Calculated properties

MgZnGe in Pnma
functional: r²SCAN
permittivity at 633 nm (ε1): 27
permittivity at 633 nm (ε2): 31

YIrSn in P-62m
functional: r²SCAN
permittivity at 633 nm (ε1): 7.0
permittivity at 633 nm (ε2): 13

HfAuZn2 in Cmcm
functional: r²SCAN
permittivity at 633 nm (ε1): -1.9
permittivity at 633 nm (ε2): 17

Sc6InP2Se3 in C2/m
functional: r²SCAN
permittivity at 633 nm (ε1): 1.2
permittivity at 633 nm (ε2): 10

CdP3 in Pmmn
functional: r²SCAN
permittivity at 633 nm (ε1): 7.7
permittivity at 633 nm (ε2): 1.5

Ag5Ga2 in C2/c
functional: r²SCAN
permittivity at 633 nm (ε1): -18
permittivity at 633 nm (ε2): 16

RhIn6Ge2 in P-62m
functional: r²SCAN
permittivity at 633 nm (ε1): -18
permittivity at 633 nm (ε2): 34

MgCu5 in R32
functional: r²SCAN
permittivity at 633 nm (ε1): -15
permittivity at 633 nm (ε2): 9.1

Mg3Au4Zn in P4/mmm
functional: r²SCAN
permittivity at 633 nm (ε1): -31
permittivity at 633 nm (ε2): 16

TiCr2B4 in Immm
functional: r²SCAN
permittivity at 633 nm (ε1): -0.54
permittivity at 633 nm (ε2): 21

Hf2Ni9Ge in P4/mmm
functional: r²SCAN
permittivity at 633 nm (ε1): -5.1
permittivity at 633 nm (ε2): 34

Y2RhTe in R3m
functional: r2SCAN+rVV10
permittivity at 633 nm (ε1): 6.1
permittivity at 633 nm (ε2): 10

Pd15In4Bi in P4/mmm
functional: r²SCAN
permittivity at 633 nm (ε1): -8.2
permittivity at 633 nm (ε2): 28

Mn2Ni4GaAl in P4/mmm
functional: r²SCAN
permittivity at 633 nm (ε1): 0.64
permittivity at 633 nm (ε2): 13

Sr4InGa2 in R-3m
functional: r²SCAN
permittivity at 633 nm (ε1): -5.1
permittivity at 633 nm (ε2): 16

TiAu4Zn in C2/m
functional: r²SCAN
permittivity at 633 nm (ε1): 3.9
permittivity at 633 nm (ε2): 24

La2AuZn3Ge4 in P-4m2
functional: r²SCAN
permittivity at 633 nm (ε1): -1.2
permittivity at 633 nm (ε2): 26

YFe5B2 in Immm
functional: r²SCAN
permittivity at 633 nm (ε1): -0.59
permittivity at 633 nm (ε2): 23

YTa2Fe3 in P4/mmm
functional: r²SCAN
permittivity at 633 nm (ε1): 3.8
permittivity at 633 nm (ε2): 22

ScTiB4 in Immm
functional: r²SCAN
permittivity at 633 nm (ε1): 9.2
permittivity at 633 nm (ε2): 17

SrNi5Sn3 in Cmcm
functional: r²SCAN
permittivity at 633 nm (ε1): -4.8
permittivity at 633 nm (ε2): 13

MgIn2Al in P4mm
functional: r²SCAN
permittivity at 633 nm (ε1): -44
permittivity at 633 nm (ε2): 15

Zr6PdIn in I4/mmm
functional: r²SCAN
permittivity at 633 nm (ε1): -7.0
permittivity at 633 nm (ε2): 24

In14SnBi in P4/mmm
functional: r²SCAN
permittivity at 633 nm (ε1): -39
permittivity at 633 nm (ε2): 20